At the DFT (PBE) level, Zr2HfGeO8 [I-4, No. 82] shows a V/N of 11 Å³/atom.
According to DFT (PBE), the (100) surface of ZrNiSi2 [Pmn21] (7.7 Å film) has an electron work function of 3.8 eV.
At the PW91 level, a (100) film of HfO2 (hafnium(IV) oxide) (thickness of about 7 Å, with substitution of the outermost O by Se) (remark: doubtful) shows an electron work function of 3.7 eV.
At the PBEsol+D3(BJ) level, CsRb3I2Br2 [I4/mmm, No. 139] shows a V/N of 44 Å³/atom.